RPBE//rev-vdW-DF2 run on an adlayer of atomic C on Si-terminated hexagonal MoSi2(10-11), 1.07 nm² cell (remark: not checked against measurements; the surface itself rearranges; lies above a mixture of thinner and denser layers in rev-vdW-DF2) finished: mean formation energy per adsorbate (9.4 per nm², against CH4(g) and H2(g)) = 2.58 eV
optB88-vdW//rev-vdW-DF2 run on an adlayer of CN on Mo(111), 1.2 nm² cell (remark: the surface itself rearranges; a forced packing, past saturation) finished: mean formation energy per adsorbate (15.8 per nm², against CH4(g), NH3(g) and H2(g)) = 1.93 eV, mean formation energy per adsorbate (17.5 per nm², against CH4(g), NH3(g) and H2(g)) = 2.20 eV
optB88-vdW//rev-vdW-DF2 run on an adlayer of MeCp on Ru(0001), 1.02 nm² cell (remark: not checked against measurements) finished: mean formation energy per adsorbate (1.0 per nm², against CH4(g) and H2(g)) = 4.13 eV, mean formation energy per adsorbate (2.0 per nm², against CH4(g) and H2(g)) = 4.24 eV, mean formation energy per adsorbate (2.9 per nm², against CH4(g) and H2(g)) = 4.51 eV, mean formation energy per adsorbate (3.9 per nm², against CH4(g) and H2(g)) = 5.17 eV
r2SCAN+rVV10//rev-vdW-DF2 run on Br adatom layer on the Si/Ti-terminated TiSi2(131) slab (Strukturbericht C54, bulk lattice parameters a < b < c), surface cell area 1.11 nm² (remark: not checked against measurements; the surface itself rearranges) finished: mean formation energy per adsorbate (10.9 per nm², against Br2(g)) = -1.47 eV